First-principles data

| Crystal | Symmetry | System | Theory | Isomer shift against InSb (Sb) [mm/s] | Quadrupole coupling (Sb) [mm/s] | Field gradient Vzz (Sb) [×10²¹ V/m²] | Field gradient's asymmetry (Sb) |
|---|---|---|---|---|---|---|---|
| Au2 Pu1 Rb1 Sb2 | P-3m1, trigonal | 121Sb Mössbauer resonance | r2SCAN+rVV10 | 1.02 | 10.78 | -24.6 | 0.05 |
| Ca4 Ir1 Sb1 | C2/c, monoclinic | 121Sb Mössbauer resonance | r²SCAN | 1.11 | -3.94 | 8.98 | 0.01 |
| K3 Np1 Sb3 Se8 | R-3m, rhombohedral | 121Sb Mössbauer resonance | r2SCAN+rVV10 | -8.30 | 1.14 | 2.60 | 0.99 |
| As2 Sb1 Y4 | Cmcm, orthorhombic | 121Sb Mössbauer resonance | r2SCAN+rVV10 | 1.59 | -5.14 | 11.7 | 0.89 |